Calculated properties

With PBEsol, we obtain for BiInS₂Te in Imm2 (remark: doubtful: it includes the strain energy of another functional's geometry) a formation enthalpy of -0.21 eV/atom.
With PBE, we obtain for Mg₃Co₃Al₇ in P6₃/mmc a formation enthalpy of -0.23 eV/atom.
With PBE, we obtain for Lu₃ZrN₄ in Pm3̄m a formation enthalpy of -1.79 eV/atom.
With r2SCAN, we obtain for Co₂Ni₂SiGe₃ in Pm a formation enthalpy of -0.24 eV/atom.
Calculations on MgZn₄Se₃Te₂ in R3m with SCAN (remark: doubtful: it includes the strain energy of another functional's geometry) yield a formation enthalpy of -0.76 eV/atom.
Calculations on TaSbS₅ in P2/m with PBE (remark: doubtful: it includes the strain energy of another functional's geometry) yield a formation enthalpy of -0.16 eV/atom.
Calculations on AuCu₅Cl₆ in R3 with LDA (remark: doubtful: it relaxed to a cell whose proportions differ from the given one's by over 8%) yield a formation enthalpy of -0.51 eV/atom.
Calculations on PbSiSb2 in R3m with PBEsol yield a formation enthalpy of 0.34 eV/atom.